Computed values

Q: What does r2SCAN give for a Zn atom (bonded to 4 O and 1 H; to 5 O without the defect; 2.02 Å from the defect) at an O vacancy holding two H (charge +2; as one H on metal and a hydroxyl; the missing O was bonded to 2 In and 2 Zn; nearest metals Zn at 1.9 Å, Zn at 2.0 Å, In at 2.3 Å, In at 2.7 Å and Ga at 3.5 Å) in low-density a-InGaZnO4 model with ρ = 5.24 g·cm⁻³ (remark: such values missed their lab check; a learned potential made the glass)?
A: The ⁶⁷Zn NMR quadrupolar coupling parameter C_Q is 39.8 MHz and the quadrupolar asymmetry parameter η_Q is 0.41.

Task: estimate the RPBE//r²SCAN+rVV10 result for the etch step (*O)2SiF2 + COF2(g) → (*O)SiF3 + *OCOF (COF2 breaking the Si-O back bond; once the site has reacted with 1 HF) on amorphous SiO2 surface with a coverage of 4.1 OH/nm² (Si site, starting coordination 2 F (1.57, 1.58 Å) + 2 O (1.59, 1.61 Å), rupture of the 1.61 Å bond, lateral cell area 1.45 nm²) (remark: not checked against measurements; one patch of a glass that a learned potential made; one site of one small amorphous model; the surface is metastable, as it has a lower form).
Answer: binding energy of the reactant to the surface (negative if bound) -0.06 eV, product energy relative to the separated reactants -0.10 eV and ΔE_rxn (separated reactants → product, best site found) -0.31 eV